Relaxed structures from a DFT study of these cases:
- C on O's site with added H near the interface of amorphous Al2O3 on amorphous InGaZn4O7
- C on O's site near the interface of amorphous Al2O3 on amorphous InGaZn4O7

They can include metastable forms and reference structures, such as a clean host or a free molecule. Learned potentials proposed many of the starting structures, and made any amorphous part.

A periodic cell (Al52CGa11In11O154Zn44, charge +2), relaxed in r2SCAN:
273
Lattice="11 0 0 0 11 0 0 0 25.5228" pbc="T T T"
Al 3.656 1.389 0.031
Zn 3.589 4.427 0.045
Zn 0.582 1.371 0.181
O 5.549 3.947 0.179
O 8.579 7.765 0.192
Al 10.706 4.604 0.359
Zn 2.266 7.002 0.401
Zn 10.532 7.919 0.429
Zn 5.11 8.677 0.39
Ga 6.673 0.519 0.528
O 7.023 9.748 0.601
In 7.576 5.832 0.665
O 3.229 8.873 0.804
Zn 8.634 2.346 1.415
O 2.992 5.61 1.449
O 6.024 7.216 1.433
O 3.955 1.912 1.697
O 10.429 1.575 1.81
O 6.893 1.385 2.138
O 7.76 4.01 2.063
O 0.879 7.616 2.089
In 7.74 8.459 2.137
O 10.841 4.488 2.154
In 5.713 3.205 2.26
Zn 4.471 6.532 2.363
Zn 1.347 5.709 2.572
O 8.717 6.623 2.598
Zn 2.357 8.908 2.622
Zn 10.657 10.907 2.753
Ga 3.035 0.968 3.011
O 9.52 9.364 2.986
O 1.642 10.698 3.005
Zn 0.311 2.788 3.162
O 4.878 4.884 3.302
Zn 10.457 7.659 3.482
In 8.92 4.824 3.648
O 3.78 7.901 3.614
O 6.934 9.58 3.678
Zn 6.302 0.609 3.832
O 2.137 2.428 3.797
O 4.378 10.981 3.785
O 5.444 2.498 4.38
O 1.916 5.453 4.448
Zn 5.226 8.969 4.42
In 3.419 3.853 4.589
Ga 8.633 10.002 4.637
O 10.158 3.36 4.708
O 10.254 0.17 4.788
Zn 5.72 5.77 4.813
O 0.926 8.394 4.805
Zn 2.594 7.276 5.049
Zn 1.046 10.36 5.043
O 9.924 6.326 5.072
O 7.532 5.01 5.282
O 7.635 0.428 5.374
Zn 4.266 0.579 5.644
O 6.329 7.393 5.569
In 0.334 4.83 5.746
Zn 9.376 1.589 5.883
Ga 8.094 6.849 5.943
O 8.88 8.646 5.886
O 2.395 0.268 6.117
O 4.605 4.664 6.051
In 6.401 3.248 6.156
O 4.944 9.757 6.191
In 10.762 7.974 6.531
O 1.727 3.581 6.69
O 3.237 7.67 6.821
Zn 6.57 10.762 6.877
O 5.351 1.452 7.042
Zn 1.45 1.651 6.962
O 8.141 2.462 7.152
Zn 5.325 8.126 7.21
Zn 2.859 9.6 7.244
O 0.47 6.171 7.461
O 0.833 9.396 7.524
O 10.643 1.471 7.58
O 8.582 6.781 7.789
Zn 4.598 5.128 7.91
O 6.14 3.995 8.21
Zn 2.228 6.851 8.201
O 6.683 9.55 8.38
Zn 4.131 1.196 8.536
Zn 9.624 2.814 8.544
Ga 1.856 3.828 8.535
O 5.534 6.736 8.528
Zn 10.96 10.778 8.49
Zn 6.88 2.269 8.711
Zn 7.199 5.549 8.833
O 3.778 10.294 8.838
O 2.451 2.102 8.885
Zn 10.12 5.692 8.9
O 3.015 5.15 9.036
In 8.207 8.394 9.194
O 8.71 4.389 9.36
O 0.323 4.018 9.511
O 9.447 10.051 9.592
O 5.624 1.318 9.894
O 2.176 7.689 9.903
Zn 5.577 10.187 9.974
O 8.486 1.935 10.129
O 1.027 10.923 10.168
O 10.17 7.054 10.324
Zn 5.426 7.284 10.359
O 7.404 6.975 10.526
In 2.741 9.591 10.532
Ga 8.387 0.2 10.668
In 1.918 1.68 10.93
Ga 8.271 3.615 11.042
Zn 3.36 5.206 10.98
Ga 0.842 7.222 11.026
O 4.635 8.854 11.166
O 7.142 10.02 11.196
Zn 10.735 9.995 11.25
O 3.556 3.206 11.345
O 6.477 3.84 11.299
Ga 5.309 2.396 11.352
Zn 0.176 4.329 11.489
O 3.245 0.264 11.689
Zn 8.833 6.814 11.845
O 4.753 6.184 11.869
O 9.34 4.848 11.98
O 1.554 5.735 11.984
O 0.331 2.471 12.096
O 0.733 8.67 12.117
O 9.411 0.009 12.243
Zn 6.184 5.22 12.689
O 5.454 1.401 12.919
Zn 4.742 7.963 12.929
Ga 9.873 1.603 13.033
Zn 7.615 9.616 13.026
O 8.275 2.559 13.13
Al 3.905 0.559 13.274
Zn 3.53 3.369 13.316
O 8.838 8.012 13.486
Al 2.014 6.199 13.738
O 3.031 7.647 13.792
Zn 10.771 8.428 13.838
O 2.79 1.71 13.929
O 5.177 4.1 13.895
Zn 9.024 4.386 13.874
O 6.288 8.441 14.11
O 7.546 5.622 14.164
Zn 1.133 2.59 14.25
O 2.532 4.63 14.333
O 4.155 10.121 14.278
Ga 6.826 1.921 14.364
O 10.775 1.188 14.508
O 0.562 6.79 14.545
O 10.669 3.934 14.56
O 7.118 10.888 14.608
O 1.104 9.686 14.674
Al 2.755 9.068 14.836
Al 7.622 7.382 14.915
C 5.673 3.516 15.064
Al 5.684 9.88 15.274
Al 0.205 10.905 15.566
Al 6.782 4.97 15.752
O 4.465 3.177 15.905
O 8.058 1.839 15.951
O 9.59 10.146 15.955
Al 8.105 0.114 16.144
Al 2.927 4.307 16.122
O 6.393 6.611 16.143
O 1.541 3.202 16.303
Al 10.873 3.922 16.267
O 2.476 6.111 16.313
Al 0.785 6.729 16.279
O 8.91 7.419 16.322
O 3.175 8.852 16.49
O 5.364 0.283 16.573
O 6.48 9.072 16.674
O 8.108 4.45 16.756
O 0.886 0.477 17.008
O 10.704 5.54 16.963
Al 4.887 1.895 17.131
O 0.469 8.279 17.105
Al 9.752 8.792 17.09
O 10.109 2.887 17.378
Al 8.222 2.726 17.495
Al 1.576 1.931 17.587
Al 8.989 5.774 17.605
Al 6.375 7.526 17.748
Al 3.43 6.28 17.813
Al 2.061 8.896 17.811
O 7.742 0.006 17.882
O 3.315 1.593 17.918
O 6.259 2.668 18.045
O 3.261 4.522 17.978
Al 6.078 10.329 18.016
O 5.047 6.49 18.428
O 7.744 6.657 18.574
O 2.456 7.386 18.679
O 9.56 9.476 18.715
O 2.304 10.188 18.937
O 1.205 2.898 19.033
O 5.794 8.856 19.005
O 8.814 2.007 19.123
O 9.31 4.716 19.135
Al 10.285 3.154 19.195
Al 8.974 0.216 19.279
O 5.197 0.325 19.345
Al 3.414 0.522 19.348
Al 2.602 4.088 19.619
Al 5.877 3.122 19.709
O 1.218 5.348 20.029
O 4.058 3.014 20.147
O 6.548 4.719 20.098
Al 5.288 5.944 20.114
Al 10.052 8.609 20.142
Al 8.215 5.686 20.159
O 0.772 8.505 20.235
O 10.724 0.336 20.301
Al 1.989 7.075 20.376
O 9.351 7.093 20.472
Al 1.245 10.244 20.489
O 3.66 5.542 20.614
Al 5.023 8.677 20.588
O 7.835 10.816 20.609
Al 6.204 0.382 20.924
O 2.507 0.526 20.876
O 10.567 3.115 21.005
O 3.32 8.363 21.022
O 6.085 2.124 21.167
O 5.9 7.217 21.18
Al 0.6 4.483 21.43
O 5.325 10.027 21.65
Al 10.793 1.502 21.721
O 9.597 9.254 21.726
Al 4.446 2.621 21.884
O 2.203 3.839 22
O 8.424 5.606 22.034
O 1.862 6.652 22.148
Al 9.073 7.342 22.219
Al 8.465 10.529 22.29
O 0.996 10.155 22.425
Al 3.328 5.351 22.498
O 9.282 1.18 22.571
Al 2.407 0.387 22.655
O 4.069 1.169 22.809
O 4.77 4.109 22.819
Al 3.019 8.093 22.789
O 6.873 0.355 23.001
O 1.12 1.688 22.975
O 10.822 4.88 22.986
O 7.671 7.997 23.012
O 4.257 6.844 23.149
Al 6.018 7.262 23.09
O 10.479 7.536 23.313
O 7.585 3.43 23.407
Al 8.991 4.627 23.351
Al 10.657 9.36 23.416
Al 5.11 10.583 23.405
O 3.307 9.872 23.514
Al 7.924 1.713 23.565
Al 0.856 6.386 23.686
Al 1.688 3.319 23.767
Al 6.079 4.266 24.015
O 9 9.993 23.961
O 2.324 5.12 24.085
O 5.785 8.895 24.105
O 6.58 5.926 24.209
O 1.979 7.888 24.246
Al 7.735 8.916 24.582
O 3.08 2.776 24.731
Al 2.155 9.601 25.028
O 5.079 0.424 25.113
O 0.449 3.207 25.121
O 9.1 4.758 25.139
O 0.336 9.562 25.131
O 8.019 1.519 25.289
O 0.38 6.166 25.449
O 2.208 0.364 25.478

A periodic cell (Al52CGa11In11O154Zn44, charge +2), relaxed in r2SCAN:
273
Lattice="11 0 0 0 11 0 0 0 25.5228" pbc="T T T"
Al 3.644 1.394 0.043
Zn 3.572 4.427 0.037
Zn 0.576 1.38 0.195
O 5.534 3.946 0.177
O 8.573 7.772 0.192
Al 10.695 4.608 0.354
Zn 2.257 7.009 0.409
Zn 10.528 7.926 0.416
Zn 5.104 8.679 0.39
Ga 6.665 0.523 0.524
O 7.015 9.751 0.604
In 7.568 5.835 0.664
O 3.223 8.877 0.809
Zn 8.635 2.339 1.425
O 2.99 5.61 1.45
O 6.024 7.217 1.433
O 3.951 1.916 1.709
O 10.43 1.573 1.832
O 6.888 1.383 2.141
O 7.759 4.005 2.069
O 0.879 7.612 2.089
In 7.747 8.464 2.138
O 10.84 4.487 2.151
In 5.712 3.201 2.261
Zn 4.476 6.523 2.361
Zn 1.347 5.705 2.578
O 8.717 6.622 2.599
Zn 2.357 8.906 2.635
Zn 10.674 10.91 2.791
Ga 3.041 0.959 3.028
O 9.526 9.367 3.008
O 1.649 10.694 3.036
Zn 0.322 2.793 3.168
O 4.891 4.879 3.313
Zn 10.462 7.656 3.486
In 8.933 4.822 3.649
O 3.787 7.89 3.615
O 6.945 9.565 3.696
Zn 6.323 0.587 3.829
O 2.144 2.425 3.816
O 4.397 10.969 3.781
O 5.432 2.48 4.406
Zn 5.224 8.965 4.424
O 1.924 5.437 4.456
In 3.439 3.847 4.594
O 10.184 3.366 4.723
Ga 8.643 9.99 4.661
O 10.267 0.165 4.821
Zn 5.732 5.764 4.831
O 0.947 8.387 4.8
O 9.929 6.322 5.074
Zn 2.608 7.26 5.05
Zn 1.061 10.355 5.107
O 7.541 4.991 5.285
O 7.637 0.413 5.394
Zn 4.32 0.612 5.634
O 6.353 7.383 5.587
In 0.351 4.831 5.77
Zn 9.394 1.577 5.91
Ga 8.121 6.835 5.946
O 8.901 8.64 5.918
O 2.449 0.317 6.108
O 4.615 4.654 6.069
In 6.415 3.239 6.17
O 4.936 9.742 6.197
In 10.8 8 6.539
O 1.75 3.592 6.756
O 3.255 7.645 6.822
Zn 1.453 1.674 6.907
Zn 6.57 10.731 6.894
O 5.381 1.435 7.079
O 8.176 2.475 7.158
Zn 5.349 8.095 7.226
Zn 2.927 9.601 7.199
O 0.869 9.498 7.437
O 0.48 6.199 7.456
O 10.688 1.484 7.614
O 8.574 6.742 7.798
Zn 4.58 5.074 7.94
O 6.138 3.962 8.234
Zn 2.274 6.79 8.197
O 6.699 9.498 8.38
O 5.513 6.688 8.549
Zn 4.138 1.196 8.573
Zn 9.654 2.827 8.568
Ga 1.862 3.783 8.613
Zn 0.056 10.812 8.55
Zn 6.916 2.243 8.708
Zn 7.194 5.528 8.822
O 3.83 10.272 8.81
Zn 10.098 5.689 8.879
O 2.512 2.123 9.07
O 3.024 5.12 9.121
In 8.237 8.366 9.207
O 8.684 4.376 9.4
O 0.279 4.064 9.479
O 9.492 10.037 9.579
O 2.098 7.735 9.829
O 5.678 1.305 9.908
Zn 5.58 10.14 9.979
O 8.514 1.912 10.13
O 10.13 7.066 10.302
O 1.105 10.932 10.266
Zn 5.431 7.173 10.399
O 7.396 6.957 10.538
In 2.786 9.569 10.486
Ga 8.417 0.172 10.653
Ga 0.817 7.223 10.983
Ga 8.291 3.58 11.073
Zn 3.363 5.109 11.083
In 2.057 1.648 11.152
O 4.634 8.741 11.151
O 7.153 10.004 11.181
Zn 10.764 9.962 11.241
Ga 5.33 2.329 11.379
O 6.499 3.771 11.429
O 3.563 0.222 11.538
Zn 0.145 4.346 11.461
O 3.67 3.214 11.608
Zn 8.822 6.791 11.849
O 1.534 5.743 11.938
O 0.326 2.497 12.03
O 9.321 4.852 12.013
O 4.765 6.086 11.999
O 0.716 8.626 12.127
O 9.437 10.968 12.23
Zn 6.202 5.135 12.752
Zn 4.717 7.918 12.945
O 5.53 1.376 13.005
Ga 9.975 1.562 12.956
O 8.381 2.512 13.045
Zn 7.593 9.532 12.993
Al 3.959 0.493 13.214
O 2.594 1.561 13.537
O 8.805 7.979 13.491
Zn 3.722 3.209 13.668
Al 1.964 6.219 13.687
O 2.989 7.66 13.779
Zn 10.732 8.435 13.831
Zn 8.977 4.407 13.914
O 6.25 8.407 14.113
Ga 7.057 1.762 14.188
Zn 1.141 2.655 14.205
O 7.443 5.609 14.163
O 2.538 4.665 14.262
O 4.145 10.108 14.27
O 10.791 1.221 14.494
O 10.655 3.963 14.525
O 0.508 6.782 14.508
O 7.139 10.813 14.559
O 6.213 3.394 14.7
O 1.069 9.684 14.673
Al 2.724 9.073 14.834
Al 7.592 7.355 14.937
C 4.873 3.115 15.307
Al 5.676 9.823 15.271
Al 0.185 10.929 15.555
Al 6.514 4.93 15.752
O 7.974 1.761 15.903
O 4.719 4.456 15.947
O 9.579 10.156 15.971
Al 2.884 4.532 16.095
O 6.398 6.633 16.147
Al 8.035 0.025 16.168
O 1.59 3.261 16.225
Al 10.881 3.929 16.228
Al 0.689 6.764 16.25
O 2.397 6.246 16.315
O 8.923 7.402 16.3
O 3.186 8.899 16.483
O 5.38 0.187 16.553
O 7.937 4.434 16.709
O 6.593 9.079 16.659
O 0.923 0.545 16.947
O 10.648 5.532 16.924
Al 4.957 1.861 16.953
O 0.45 8.306 17.1
Al 9.728 8.788 17.095
O 10.047 2.911 17.296
Al 8.168 2.716 17.436
Al 1.643 1.984 17.519
Al 8.905 5.734 17.541
Al 6.371 7.519 17.744
O 3.38 1.633 17.819
Al 3.396 6.334 17.824
Al 2.054 8.93 17.795
O 7.718 0.022 17.909
O 6.244 2.639 17.996
O 3.116 4.602 17.987
Al 6.072 10.32 18.031
O 5.027 6.49 18.417
O 7.732 6.659 18.562
O 2.458 7.452 18.699
O 9.534 9.479 18.713
O 2.28 10.248 18.898
O 1.181 2.906 18.965
O 5.767 8.843 18.98
O 8.81 2.009 19.071
Al 10.262 3.153 19.136
O 9.271 4.705 19.081
Al 8.963 0.229 19.278
O 5.181 0.31 19.344
Al 3.412 0.585 19.303
Al 2.555 4.122 19.615
Al 5.838 3.115 19.652
O 1.179 5.38 20.034
O 4.015 3.011 20.109
O 6.52 4.709 20.06
Al 8.206 5.682 20.131
Al 5.269 5.941 20.102
Al 10.038 8.614 20.136
O 0.758 8.537 20.224
O 10.702 0.35 20.288
Al 1.963 7.107 20.379
O 9.348 7.09 20.462
Al 1.235 10.277 20.459
O 3.64 5.549 20.61
Al 5.004 8.683 20.579
O 7.821 10.835 20.609
O 2.498 0.557 20.846
Al 6.185 0.392 20.919
O 10.556 3.122 20.959
O 3.304 8.385 21.028
O 6.057 2.136 21.126
O 5.882 7.219 21.167
Al 0.563 4.495 21.42
Al 10.778 1.52 21.702
O 9.576 9.259 21.718
O 5.328 10.023 21.651
Al 4.431 2.63 21.853
O 2.174 3.854 21.98
O 8.405 5.602 22.012
O 1.849 6.672 22.149
Al 9.06 7.34 22.207
Al 8.453 10.543 22.283
O 0.986 10.171 22.404
Al 3.309 5.36 22.486
Al 2.398 0.398 22.626
O 9.274 1.195 22.567
O 4.061 1.177 22.785
O 4.749 4.111 22.805
Al 3.008 8.105 22.792
O 6.86 0.375 22.996
O 1.11 1.699 22.956
O 10.796 4.884 22.981
O 7.661 7.988 23.013
O 4.245 6.85 23.144
Al 6.005 7.264 23.082
Al 8.964 4.637 23.346
O 10.468 7.543 23.303
O 7.566 3.433 23.407
Al 10.647 9.37 23.398
Al 5.099 10.594 23.4
O 3.292 9.889 23.515
Al 7.918 1.721 23.569
Al 0.845 6.394 23.682
Al 1.674 3.32 23.755
Al 6.057 4.266 24.009
O 8.985 10 23.952
O 2.308 5.119 24.074
O 5.777 8.902 24.103
O 6.567 5.924 24.203
O 1.973 7.894 24.253
Al 7.725 8.918 24.577
O 3.062 2.773 24.729
Al 2.147 9.611 25.033
O 5.069 0.438 25.11
O 0.434 3.207 25.114
O 9.087 4.766 25.136
O 0.326 9.57 25.116
O 8.015 1.522 25.293
O 0.37 6.17 25.445
O 2.198 0.367 25.513

A periodic cell (Al52CGa11In11O154Zn44, charge +1, net moment 1 μB), relaxed in r2SCAN:
273
Lattice="11 0 0 0 11 0 0 0 25.5228" pbc="T T T"
Al 3.664 1.358 0.028
Zn 3.593 4.395 0.051
Zn 0.589 1.34 0.203
O 5.551 3.909 0.176
O 8.589 7.735 0.188
Al 10.716 4.569 0.358
Zn 2.257 6.991 0.434
Zn 10.538 7.884 0.45
Zn 5.116 8.643 0.403
Ga 6.677 0.488 0.533
O 7.033 9.717 0.604
In 7.588 5.795 0.681
O 3.235 8.855 0.81
Zn 8.64 2.307 1.431
O 3.002 5.58 1.446
O 6.029 7.184 1.432
O 3.959 1.872 1.691
O 10.433 1.531 1.81
O 6.895 1.356 2.138
O 7.753 3.97 2.062
O 10.852 4.449 2.147
O 0.894 7.578 2.079
In 7.753 8.423 2.144
In 5.703 3.168 2.276
Zn 4.484 6.488 2.375
Zn 1.36 5.662 2.585
O 8.716 6.573 2.571
Zn 2.366 8.879 2.651
Zn 10.692 10.87 2.781
Ga 3.049 0.932 3.025
O 9.538 9.323 2.986
O 1.661 10.667 3.004
Zn 0.321 2.75 3.165
O 4.879 4.84 3.318
Zn 10.483 7.627 3.489
In 8.926 4.786 3.645
O 3.797 7.865 3.614
O 6.956 9.545 3.683
Zn 6.335 0.561 3.827
O 2.148 2.402 3.784
O 4.41 10.933 3.757
O 5.424 2.441 4.411
Zn 5.225 8.959 4.418
O 1.921 5.429 4.456
In 3.408 3.822 4.638
Ga 8.659 9.972 4.643
O 10.161 3.32 4.703
O 10.277 0.135 4.791
Zn 5.728 5.751 4.816
O 0.953 8.362 4.783
O 9.926 6.308 5.056
Zn 2.611 7.241 5.057
Zn 1.058 10.328 5.131
O 7.54 4.982 5.276
O 7.659 0.404 5.367
Zn 4.337 0.622 5.609
O 6.35 7.375 5.563
In 0.332 4.801 5.756
Zn 9.404 1.583 5.864
Ga 8.116 6.828 5.934
O 8.899 8.629 5.905
O 2.471 0.299 6.082
O 4.635 4.646 6.064
In 6.427 3.234 6.159
O 4.962 9.757 6.191
In 10.794 7.961 6.524
O 1.788 3.577 6.675
O 3.271 7.666 6.817
Zn 1.489 1.644 6.944
Zn 6.603 10.738 6.879
O 5.41 1.432 7.069
O 8.167 2.441 7.148
Zn 5.358 8.105 7.202
Zn 2.943 9.619 7.201
O 0.865 9.485 7.382
O 0.5 6.171 7.461
O 10.681 1.473 7.559
O 8.594 6.742 7.781
Zn 4.622 5.098 7.924
O 6.162 3.966 8.229
Zn 2.272 6.832 8.193
O 6.705 9.518 8.378
Zn 4.158 1.186 8.533
Zn 9.648 2.809 8.518
Ga 1.884 3.815 8.527
O 5.55 6.715 8.531
Zn 10.979 10.774 8.467
Zn 6.897 2.222 8.696
Zn 7.219 5.532 8.814
O 3.812 10.283 8.841
O 2.482 2.091 8.884
Zn 10.15 5.677 8.886
O 3.037 5.139 9.05
In 8.243 8.363 9.174
O 8.736 4.381 9.347
O 0.351 3.996 9.51
O 9.473 10.034 9.582
O 5.646 1.29 9.907
O 2.161 7.705 9.877
Zn 5.606 10.162 9.968
O 8.518 1.919 10.126
O 1.046 10.901 10.146
O 10.185 7.033 10.324
Zn 5.452 7.265 10.361
O 7.424 6.964 10.531
In 2.768 9.583 10.522
Ga 8.413 0.18 10.662
In 1.924 1.666 10.913
Ga 8.291 3.608 11.008
Zn 3.386 5.173 10.989
Ga 0.86 7.202 11.02
O 4.652 8.834 11.169
O 7.157 10.018 11.206
Zn 10.76 9.968 11.23
O 6.504 3.81 11.319
Ga 5.333 2.368 11.36
O 3.581 3.179 11.36
Zn 0.196 4.306 11.479
O 3.225 0.244 11.717
Zn 8.851 6.79 11.841
O 4.775 6.164 11.877
O 9.357 4.816 11.98
O 1.577 5.719 11.986
O 0.351 2.45 12.116
O 0.74 8.643 12.123
O 9.437 10.978 12.241
Zn 6.205 5.194 12.693
O 5.462 1.375 12.934
Zn 4.756 7.94 12.926
Ga 9.885 1.571 13.034
Zn 7.634 9.591 13.023
O 8.286 2.519 13.166
Al 3.909 0.54 13.289
Zn 3.546 3.344 13.324
O 8.851 7.988 13.501
Al 2.029 6.177 13.735
O 3.05 7.622 13.803
Zn 10.786 8.404 13.836
O 5.193 4.08 13.909
Zn 9.036 4.341 13.864
O 2.817 1.693 13.98
O 6.303 8.416 14.117
Zn 1.144 2.57 14.235
O 7.568 5.594 14.174
O 2.548 4.611 14.341
O 4.169 10.097 14.287
Ga 6.838 1.893 14.37
O 10.786 1.167 14.519
O 10.686 3.919 14.567
O 0.582 6.77 14.552
O 7.134 10.859 14.62
O 1.118 9.663 14.685
Al 2.77 9.044 14.842
Al 7.639 7.355 14.914
C 5.691 3.49 15.074
Al 5.7 9.851 15.276
Al 0.221 10.885 15.571
Al 6.801 4.944 15.753
O 4.481 3.16 15.922
O 8.066 1.811 15.969
O 9.606 10.123 15.966
Al 2.94 4.28 16.127
O 6.41 6.584 16.147
Al 8.118 0.088 16.153
O 1.554 3.179 16.313
Al 10.889 3.897 16.271
O 2.49 6.082 16.328
Al 0.801 6.702 16.284
O 8.923 7.393 16.334
O 3.188 8.828 16.498
O 5.375 0.256 16.582
O 6.484 9.042 16.683
O 8.119 4.426 16.769
O 0.896 0.454 17.019
O 10.717 5.516 16.97
Al 4.899 1.869 17.136
O 0.483 8.25 17.115
Al 9.769 8.766 17.095
O 10.122 2.865 17.384
Al 8.234 2.703 17.502
Al 1.591 1.907 17.592
Al 9.002 5.751 17.609
Al 3.439 6.245 17.828
Al 6.386 7.496 17.75
Al 2.075 8.868 17.817
O 3.329 1.564 17.926
O 7.753 10.97 17.891
O 3.27 4.489 17.993
Al 6.086 10.299 18.022
O 6.271 2.637 18.055
O 5.06 6.457 18.432
O 7.753 6.629 18.581
O 2.472 7.36 18.688
O 9.576 9.447 18.721
O 2.315 10.159 18.944
O 1.217 2.867 19.042
O 5.803 8.825 19.011
O 8.828 1.977 19.126
O 9.322 4.689 19.14
Al 10.298 3.127 19.198
Al 8.985 0.186 19.283
O 5.209 0.293 19.356
Al 3.426 0.493 19.356
Al 2.613 4.057 19.636
Al 5.888 3.09 19.716
O 1.225 5.324 20.031
O 6.56 4.686 20.102
Al 5.301 5.911 20.118
Al 10.065 8.58 20.148
O 4.071 2.979 20.154
Al 8.226 5.657 20.164
O 0.784 8.478 20.242
O 10.736 0.308 20.305
Al 1.999 7.048 20.382
O 9.364 7.064 20.475
Al 1.257 10.216 20.498
O 3.672 5.51 20.615
Al 5.035 8.643 20.594
O 7.847 10.786 20.614
Al 6.217 0.349 20.936
O 2.52 0.493 20.885
O 10.573 3.088 21.007
O 3.333 8.329 21.027
O 6.1 2.092 21.172
O 5.913 7.184 21.183
Al 0.606 4.458 21.431
Al 10.802 1.477 21.723
O 9.608 9.226 21.728
O 5.34 9.99 21.656
Al 4.461 2.587 21.891
O 2.212 3.811 21.987
O 8.433 5.578 22.035
O 1.875 6.622 22.151
Al 9.085 7.313 22.223
Al 8.478 10.499 22.295
O 1.004 10.126 22.432
Al 3.338 5.317 22.5
O 9.291 1.152 22.573
Al 2.415 0.356 22.669
O 4.083 1.133 22.809
O 4.782 4.078 22.816
Al 3.033 8.058 22.797
O 6.884 0.324 22.999
O 1.132 1.664 22.964
O 10.828 4.852 22.984
O 7.682 7.971 23.012
O 4.271 6.807 23.148
Al 6.032 7.229 23.097
O 10.494 7.505 23.308
O 7.593 3.398 23.404
Al 8.996 4.599 23.355
Al 10.668 9.327 23.425
Al 5.119 10.543 23.411
O 3.32 9.833 23.511
Al 7.933 1.683 23.57
Al 0.871 6.355 23.693
Al 1.698 3.286 23.766
Al 6.087 4.234 24.022
O 9.011 9.963 23.964
O 2.33 5.082 24.077
O 5.793 8.859 24.111
O 6.597 5.892 24.208
O 1.996 7.85 24.253
Al 7.745 8.886 24.589
O 3.095 2.746 24.721
Al 2.164 9.567 25.031
O 5.087 0.39 25.11
O 0.461 3.172 25.116
O 9.109 4.724 25.138
O 0.347 9.521 25.134
O 8.022 1.487 25.292
O 2.213 0.34 25.434
O 0.386 6.132 25.445
